When Li$_{2}$Pd$_{4}$BiAsO$_{8}$ (space group P4mm, #99) is calculated with DFT-r2SCAN (remark: doubtful: it includes the strain energy of another functional's geometry), the energy of mixing from LiPd2BiO4 and LiPd2AsO4 in the P4/nmm structure is -1.033 meV/atom.